We ran DFT (PBEsol) on the band of the symmetric C-H stretch of CH3 bonded to N (3 modes per cell) at the reacting site after the step O-H* + Hf(NEtMe)4 → O-Hf(NEtMe)3* + HNEtMe on OH/H-terminated Si(100)-(2×1) (one of each per dimer, all OH on the same side of the dimer row) (1.2 nm² cell) (remark: not checked against measurements; the product may have lower forms; rough, from few k-points) and found that its in-plane infrared intensity I$_{x}$ + I$_{y}$ per cell is 350 km/mol.
We ran LAK ΔSCF on r2SCAN geometries on the O atom (of those within 4 Å) whose 1s level changes most at an O vacancy (charge +2) in low-density amorphous InGaZnO$_{4}$ (5.53 g/cm³) (remark: not checked against measurements; a learned potential made the glass; some sites include a lasting rearrangement of the glass) and found that its 1σ of the O 1s CLS (N = 32 sites) is 0.59 eV.
When the etch step (*O)2Si(OH)2 + HF(g) + HF(g) → (*O)SiF(OH)2 + *OH + HF(g) (HF breaking the Si-O back bond, with a second HF as the proton's relay) on silanol-terminated alpha-quartz SiO$_{2}$ (0001) surface, 9.7 OH nm⁻², all geminal (1.44 nm² cell) is calculated with ωB97M-V//r2SCAN+rVV10 with a CCSD(T) cluster correction (remark: r2SCAN+rVV10 missed its lab check on barriers; a higher saddle may lie on the way; a lower path may exist; the saddle covers only a later part of the step), the activation energy from the adsorbed state is 1.70 eV and the transition-state energy relative to the separated reactants is 0.81 eV.
When NiSi (MnP-type), (101) twin boundary, P on Ni site (one solute atom per 1.01 nm²) is calculated with RPBE (remark: not checked against measurements; the solute relaxes over 1 Å off that site), the ΔE$_{seg}$ for the lowest-energy segregation site, bulk NiSi substitutional reference (negative = attractive) is -1.64 eV.